{"formula": "CoTeBr", "sg": "Cm", "case": "neutral Te monovacancy, 36 atoms per supercell", "xc": "MS1", "net spin magnetisation per cell [Bohr magnetons]": 4, "largest on-site spin moment [Bohr magnetons]": 1.549}
{"formula": "In₇Te₁₀", "sg": "R32", "case": "Mo substituting for Te (site 3 of 5), sublattice concentration 1/20", "xc": "r²SCAN+rVV10", "net spin magnetisation per cell [Bohr magnetons]": 4, "largest on-site spin moment [Bohr magnetons]": 3.479}
{"formula": "Ba₂CoReO₆", "sg": "Fm3̄m", "case": "Ta substituting for Re, sublattice concentration 1/4", "xc": "r²SCAN+rVV10", "remark": "not the ground state", "net spin magnetisation per cell [Bohr magnetons]": 10, "largest on-site spin moment [Bohr magnetons]": 2.604}
{"formula": "Rb₂Cu₂TiS₄", "sg": "P4₂/mcm", "case": "Cd substituting for Cu, sublattice concentration 1/8", "xc": "PBEsol", "remark": "doubtful: the moment doesn't fit the electron count, so bands are partly filled on this k-mesh", "net spin magnetisation per cell [Bohr magnetons]": 0.778, "largest on-site spin moment [Bohr magnetons]": 0.214}
{"formula": "Cs₂SnHgBr₆", "sg": "Fm3̄m", "case": "neutral native Sn interstitial, 40 atoms per supercell", "xc": "BLYP", "remark": "doubtful: the moment doesn't fit the electron count, so bands are partly filled on this k-mesh", "net spin magnetisation per cell [Bohr magnetons]": 1, "largest on-site spin moment [Bohr magnetons]": 0.333}
{"formula": "MgFe₂P₂O₈", "sg": "P1", "case": "neutral O monovacancy (site 7 of 8), 26 atoms per supercell", "xc": "WC", "net spin magnetisation per cell [Bohr magnetons]": 16, "largest on-site spin moment [Bohr magnetons]": 3.550}
{"formula": "Cd₇Se₃Te₄", "sg": "R3m", "case": "Bi substituting for Te (site 2 of 4), sublattice concentration 1/12", "xc": "r²SCAN", "remark": "doubtful: the moment doesn't fit the electron count, so bands are partly filled on this k-mesh", "net spin magnetisation per cell [Bohr magnetons]": 0.556, "largest on-site spin moment [Bohr magnetons]": 0.148}
{"formula": "SrCa₂Te₃", "sg": "P3̄m1", "case": "P substituting for Te (next to 6 Ca), P doping level: 16.7%", "xc": "LDA", "remark": "doubtful: the moment doesn't fit the electron count, so bands are partly filled on this k-mesh", "net spin magnetisation per cell [Bohr magnetons]": 0.833, "largest on-site spin moment [Bohr magnetons]": 0.201}
{"formula": "KMgH9C2O10", "sg": "P-1", "case": "neutral O interstitial, 46-atom cell", "xc": "MVS", "net spin magnetisation per cell [Bohr magnetons]": 2}
{"formula": "Ca₄Al₅NiO₁₃", "sg": "P1", "case": "distant dopant pair", "xc": "r²SCAN", "net spin magnetisation per cell [Bohr magnetons]": 6, "largest on-site spin moment [Bohr magnetons]": 1.972}
{"formula": "SiGe", "sg": "P6̄m2", "case": "neutral Ge monovacancy (site 2 of 3), 36 atoms per supercell", "xc": "r²SCAN", "remark": "doubtful: the moment doesn't fit the electron count, so bands are partly filled on this k-mesh", "net spin magnetisation per cell [Bohr magnetons]": 0.761, "largest on-site spin moment [Bohr magnetons]": 0.177}
{"formula": "BaTiO3", "sg": "C2221", "case": "Co substituting for Ti (site 1 of 2), 1 in 6", "xc": "r²SCAN+rVV10", "net spin magnetisation per cell [Bohr magnetons]": 4.997, "largest on-site spin moment [Bohr magnetons]": 3.249}